compound, symmetry, method, result
VSnPtTe6, #8, MACE-MPA-0 (machine-learned potential), bulk modulus B 37 GPa
Zn5CdSiO8, #71, PBEsol, optical absorption threshold at 10 per micron 3.246 eV; reflectance R at λ = 589 nm 15.91 %; n at 589 nm 2.327; imaginary part of the refractive index at 589 nm 0.029; n at 193 nm 2.064; imaginary part of the refractive index at 193 nm 0.662